Simulation summary

According to r²SCAN, Zr substituting for Hf at the (110) twin boundary in monoclinic HfO2 (substituting on the most compressed Hf site, charge 0, one solute atom per 1.15 nm²) (remark: not checked against measurements) has a segregation energy relative to a substitutional site in bulk HfO2 (negative = favorable segregation) of 0.00 eV.